First-principles data

When NbRuRhPd (Pmmm) is calculated with r2SCAN, the colour CIELAB (L*) is 85, the colour CIELAB (a*) is 0.00, the colour CIELAB (b*) is 1 and the colour CIELAB (C*) is 1.
We ran r2SCAN on AgTiS2 (P6_3/mmc) and found that its colour CIELAB (L*) is 61, its colour CIELAB (a*) is 2, its colour CIELAB (b*) is 8 and its colour CIELAB (C*) is 8.
When Sc4COS2 (P2/m) is calculated with r2SCAN, the colour CIELAB (L*) is 52, the colour CIELAB (a*) is -2, the colour CIELAB (b*) is -11 and the colour CIELAB (C*) is 11.
We ran r2SCAN on Hf4PtAl (I422) and found that its colour CIELAB (L*) is 80, its colour CIELAB (a*) is 1, its colour CIELAB (b*) is 7 and its colour CIELAB (C*) is 7.
We ran r2SCAN on MoCrMn4 (F-43m) and found that its colour CIELAB (L*) is 80, its colour CIELAB (a*) is 0.00, its colour CIELAB (b*) is -1 and its colour CIELAB (C*) is 1.
When CaLaNi8C2 (P6/mmm) is calculated with r2SCAN, the colour CIELAB (L*) is 80, the colour CIELAB (a*) is -1, the colour CIELAB (b*) is 3 and the colour CIELAB (C*) is 3.
When Zr2Te3 (C2/m) is calculated with r²SCAN+rVV10, the colour CIELAB (L*) is 67, the colour CIELAB (a*) is 1, the colour CIELAB (b*) is 3 and the colour CIELAB (C*) is 3.
We ran r2SCAN on CaCuIn3 (I4mm) and found that its colour CIELAB (L*) is 82, its colour CIELAB (a*) is 4, its colour CIELAB (b*) is -5 and its colour CIELAB (C*) is 7.
When NiPSe4 (C2/m) is calculated with r²SCAN+rVV10, the colour CIELAB (L*) is 69, the colour CIELAB (a*) is 1, the colour CIELAB (b*) is -1 and the colour CIELAB (C*) is 1.
We ran r2SCAN on MgTaN2 (I41/amd) and found that its colour CIELAB (L*) is 74, its colour CIELAB (a*) is 16, its colour CIELAB (b*) is 38 and its colour CIELAB (C*) is 42.
When Mg2AgAuGa (P2_1/m) is calculated with r2SCAN, the colour CIELAB (L*) is 84, the colour CIELAB (a*) is 3, the colour CIELAB (b*) is -1 and the colour CIELAB (C*) is 3.
We ran r2SCAN on LaAgAl (Imm2) and found that its colour CIELAB (L*) is 80, its colour CIELAB (a*) is 0.00, its colour CIELAB (b*) is 1 and its colour CIELAB (C*) is 1.
When Sr2PdRhN2 (Pmmm) is calculated with r2SCAN, the colour CIELAB (L*) is 62, the colour CIELAB (a*) is 14, the colour CIELAB (b*) is -2 and the colour CIELAB (C*) is 14.
When Ca2ZnGa (P4/mmm) is calculated with r2SCAN, the colour CIELAB (L*) is 78, the colour CIELAB (a*) is 6, the colour CIELAB (b*) is -7 and the colour CIELAB (C*) is 9.
When Ba2MgZnSb4 (I-4m2) is calculated with r²SCAN+rVV10, the colour CIELAB (L*) is 60, the colour CIELAB (a*) is -2, the colour CIELAB (b*) is -12 and the colour CIELAB (C*) is 12.
When Ca2Pd3AgAs4 (P-4m2) is calculated with r2SCAN, the colour CIELAB (L*) is 75, the colour CIELAB (a*) is 7, the colour CIELAB (b*) is 27 and the colour CIELAB (C*) is 28.
We ran r2SCAN on Ba2Pt4In3Ge (P-4m2) and found that its colour CIELAB (L*) is 82, its colour CIELAB (a*) is 0.00, its colour CIELAB (b*) is 15 and its colour CIELAB (C*) is 15.
We ran r2SCAN on TaB3 (C2/m) and found that its colour CIELAB (L*) is 78, its colour CIELAB (a*) is 0.00, its colour CIELAB (b*) is 5 and its colour CIELAB (C*) is 5.
When La3As2Se (Immm) is calculated with r²SCAN+rVV10, the colour CIELAB (L*) is 62, the colour CIELAB (a*) is -2, the colour CIELAB (b*) is 2 and the colour CIELAB (C*) is 3.
When YNiSn3 (I4mm) is calculated with r2SCAN, the colour CIELAB (L*) is 83, the colour CIELAB (a*) is 2, the colour CIELAB (b*) is 4 and the colour CIELAB (C*) is 4.
When YSc4Ru5 (P4/mmm) is calculated with r2SCAN, the colour CIELAB (L*) is 70, the colour CIELAB (a*) is -7, the colour CIELAB (b*) is 3 and the colour CIELAB (C*) is 7.
We ran r2SCAN on Ba2RhPt (Amm2) and found that its colour CIELAB (L*) is 71, its colour CIELAB (a*) is 2, its colour CIELAB (b*) is -3 and its colour CIELAB (C*) is 3.
We ran r2SCAN on MgIr3Ga2 (P4/mmm) and found that its colour CIELAB (L*) is 74, its colour CIELAB (a*) is 0.00, its colour CIELAB (b*) is 1 and its colour CIELAB (C*) is 1.
We ran r2SCAN on Pd2Au6Al (C2/m) and found that its colour CIELAB (L*) is 80, its colour CIELAB (a*) is 3, its colour CIELAB (b*) is 8 and its colour CIELAB (C*) is 8.
We ran r²SCAN+rVV10 on CaSnP (P4/nmm) and found that its colour CIELAB (L*) is 70, its colour CIELAB (a*) is -3, its colour CIELAB (b*) is 5 and its colour CIELAB (C*) is 6.
We ran r²SCAN+rVV10 on germanium ditelluride (Ibam) and found that its colour CIELAB (L*) is 64, its colour CIELAB (a*) is -1, its colour CIELAB (b*) is 0.00 and its colour CIELAB (C*) is 2.
We ran r2SCAN on Ca2B5 (C2/c) and found that its colour CIELAB (L*) is 67, its colour CIELAB (a*) is -2, its colour CIELAB (b*) is 3 and its colour CIELAB (C*) is 4.
We ran r2SCAN on WPd3 (Pmmn) and found that its colour CIELAB (L*) is 82, its colour CIELAB (a*) is 0.00, its colour CIELAB (b*) is -2 and its colour CIELAB (C*) is 2.
We ran r2SCAN on ScPd4Cu (C2/m) and found that its colour CIELAB (L*) is 80, its colour CIELAB (a*) is 0.00, its colour CIELAB (b*) is 2 and its colour CIELAB (C*) is 2.
When C14 Laves phase CsNa2 is calculated with r2SCAN, the colour CIELAB (L*) is 88, the colour CIELAB (a*) is 1, the colour CIELAB (b*) is 1 and the colour CIELAB (C*) is 2.
When La2CuAg2 (Amm2) is calculated with r2SCAN, the colour CIELAB (L*) is 80, the colour CIELAB (a*) is 1, the colour CIELAB (b*) is 15 and the colour CIELAB (C*) is 16.
When NbV3Mo4 (P4/mmm) is calculated with r2SCAN, the colour CIELAB (L*) is 82, the colour CIELAB (a*) is -2, the colour CIELAB (b*) is 3 and the colour CIELAB (C*) is 4.